4H-SiC [P63mc], B on C's site next to Mg on Si's site, on the hexagonal site of Si and the quasi-cubic site of C, net spin 2 μB at charge +1 and 1 μB at charge 0, in a metastable form at charge +1 / DD-r²SCAN + one-dimensional multiphonon theory with HSE06 coupling (remark: one charge is never the lowest (negative U); from an extrapolated curve; such values missed their lab check badly, and real capture can be far faster) / hole trapping cross-section at 300 K, direct multiphonon mechanism, trap charge 0 before capture: 4.8e-15 cm²
reaction Cu(cyclo[CCHCHCHCH])(P(CH3)3)* → Cu(P(CH3)3)* + cyclo[CCHCHCHCH]* on Al/Cu-terminated θ-CuAl2(101) / harmonic transition-state theory on optB88-vdW//rev-vdW-DF2 (remark: the same calculation in rev-vdW-DF2 missed its lab check on barriers) / decadic logarithm of the forward rate coefficient in s⁻¹ at 200 °C: 10.9 / decadic logarithm of the forward rate coefficient in s⁻¹ at 300 °C: 11.1 / decadic logarithm of the forward rate coefficient in s⁻¹ at 400 °C: 11.2 / base-10 logarithm of the per-site reverse rate constant in s⁻¹ at 300 °C and unit coverages: 7.4
wurtzite AlN [P63mc], Ga on Al's site next to interstitial H, charge -1, Cs symmetry / r2SCAN / mean separation of the defect's hydrogen atom from 3 neighbouring aluminum atoms: 1.749 Å / total spin magnetic moment: 0 μB
zincite (zinc oxide), vacancy-indium pair (V_Zn–In_Zn), M_tot = 1 μ_B at q = 0, M_tot = 0 μ_B at q = -1 / HISS (remark: such values missed their lab check) / vertical emission energy for radiative electron capture at charge state 0: 1.05 eV / Franck-Condon photoionization energy for electron release from charge -1: 3.04 eV / vertical emission energy for radiative hole capture at charge state -1: 0.42 eV / vertical hole photoionization energy of the defect in charge state 0: 2.42 eV